First-principles data

compound	case	theory	remark	result
dimerized Si(100) (2×1) with a single F chemisorbed on every dimer atom	one impact of a neutral 50 eV Ar atom, incident along the normal, on a line that passes 1.31 Å from Si 2.5 Å below the top and 0.63 Å from Si 3.9 Å below the top, slab at 0 K	PBEsol on r2SCAN geometries	not checked against measurements; one trajectory, not a mean	lasting energy change (of the relaxed slab holding the Ar and whatever left it, at rest, over the untouched slab and the free projectile) 5.05 eV
bare monoclinic HfO2(-111)	one impact of a neutral 50 eV Ar atom, incident along the normal, on a line that passes 0.83 Å from O 1.0 Å below the top and 1.46 Å from Hf 1.5 Å below the top, slab at 0 K	RPBE on r2SCAN geometries	not checked against measurements; one trajectory, not a mean	E(relaxed slab) + E(departed species at rest) − E(initial slab) − E(free projectile) 1.13 eV